Simulation summary

compound, system, functional, lattice constant a [Å], b [Å], mean nearest-neighbour distance [Å], thickness excluding van der Waals radii [Å]
TeO2, "(001) film, about 9 Å thick", GGA-PBEsol, 6.806, 6.806, 1.894, 7.405